Calculations on YIr₂Ge₂ (I4/mmm, #139) with DFT (PBEsol) yield a line resistivity at 8 nm linewidth and 300 K (square cross-section) of 24.4 uOhm cm.
Calculations on Hf4InC2S (P-6m2) with DFT (PBEsol) yield a line resistivity at 8 nm linewidth and 300 K (square cross-section) of 30.3 uOhm cm.
With DFT (PBEsol), we obtain for PaCoRuSi₂ (I4̄m2, #119) a line resistivity at 8 nm linewidth and 300 K (square cross-section) of 32.6 uOhm cm.
Calculations on ZrNiP (P63/mmc) with DFT (PBEsol) yield a line resistivity at 8 nm linewidth and 300 K (square cross-section) of 42.5 uOhm cm.
With DFT (PBEsol), we obtain for NbBC (Cmcm, #63) a line resistivity at 8 nm linewidth and 300 K (square cross-section) of 16.8 uOhm cm.
With DFT (PBEsol), we obtain for L10 PdCd a line resistivity at 8 nm linewidth and 300 K (square cross-section) of 13.1 uOhm cm.
Calculations on ZrCuSi (P4/nmm, #129) with DFT (PBEsol) yield a line resistivity at 8 nm linewidth and 300 K (square cross-section) of 32.0 uOhm cm.
With DFT (PBEsol), we obtain for Y₂MgSbPo₂ (P3̄m1, #164) a line resistivity at 8 nm linewidth and 300 K (square cross-section) of 65.6 uOhm cm.
With DFT (PBEsol), we obtain for Zr3Ni (Cmcm) a line resistivity at 8 nm linewidth and 300 K (square cross-section) of 71.6 uOhm cm.
With DFT (PBEsol), we obtain for TiP-type HfAs (P63/mmc) a line resistivity at 8 nm linewidth and 300 K (square cross-section) of 53.4 uOhm cm.
Calculations on Mg₂TiB₆ (P6/mmm, #191) with DFT (PBEsol) yield a line resistivity at 8 nm linewidth and 300 K (square cross-section) of 20.0 uOhm cm.
Calculations on Li₃Cu₂P₂ (R3̄m, #166) with DFT (PBEsol) yield a line resistivity at 8 nm linewidth and 300 K (square cross-section) of 22.7 uOhm cm.